Calculated properties

Sc3AsSe6 (P-1) by r2SCAN+rVV10 => volumetric mass density 4.63 g cm⁻³, energy relative to competing phases 5 meV/atom, atomisation energy per atom 4.70 eV atom⁻¹
rhodium diselenide (RhSe2) (No. 227) by r2SCAN+rVV10 => volumetric mass density 6.95 g cm⁻³, atomisation energy per atom 4.13 eV atom⁻¹, density of states at the Fermi level 0.551 per eV per atom [expt.: RhSe2 (pyrite, Pa-3): density 8.03 g/cm³ (powder, experimental density)]
Pd2NiO3 (No. 40) by r2SCAN+U => mean atomic volume 12 A^3/atom
IrO3F (No. 2) by r2SCAN+rVV10 => mean atomic volume 12 A^3/atom
inverse spinel nickel aluminate (No. 91) by r2SCAN => volumetric mass density 4.53 g cm⁻³, energy relative to competing phases -12 meV/atom, atomisation energy per atom 6.02 eV atom⁻¹ [expt.: NiAl2O4 (spinel, Fd-3m): density 4.51 g/cm³ (X-ray density)]
Ba2LaSnTe2 (P-3m1) by r2SCAN => volumetric mass density 5.33 g cm⁻³, energy relative to competing phases 269 meV/atom, atomisation energy per atom 4.09 eV atom⁻¹, density of states at the Fermi level 0.50 per eV per atom
åkermanite-type FeSr2Si2O7 by r2SCAN+U => mean atomic volume 14 A^3/atom
PtAgSe2 (No. 160) by r2SCAN+rVV10 => volumetric mass density 8.91 g cm⁻³, energy relative to competing phases 192 meV/atom, atomisation energy per atom 3.81 eV atom⁻¹, density of states at the Fermi level 0.56 per eV per atom
B3 magnesium selenide, type: rock salt by the RPA on a second structure type (on r2SCAN's orbitals) => ΔE_RPA (rock salt − this phase) -11 meV/atom, unsigned energy difference vs. the rock salt polymorph (RPA) 11 meV/atom
TaAg2XeF11 (No. 15) by r2SCAN+rVV10 => mean atomic volume 15 A^3/atom
Bi2PdCo2 (No. 139) by r2SCAN => formation energy 0.3 eV atom⁻¹
GaZnPt4Mn2 (No. 123) by r2SCAN => mean atomic volume 15 A^3/atom
Sn2SbO6 (No. 2), NSP calculation by r2SCAN+rVV10 => volumetric mass density 6.85 g cm⁻³, atomisation energy per atom 4.78 eV atom⁻¹
AlGa2Fe5 (No. 139) by r2SCAN => mean atomic volume 13 A^3/atom
Mn6As2Te3 (No. 67), couplings: orders-hse06, transition: Néel, kelvin: 300 by HSE06 fit to orders, Monte Carlo (remark: classical, and 792 K with the quantum factor) => Néel temperature TN from a fit to HSE06 energies of magnetic orderings 562 K
AgMg2P2O8 (No. 108) by r2SCAN => formation energy -2.3 eV atom⁻¹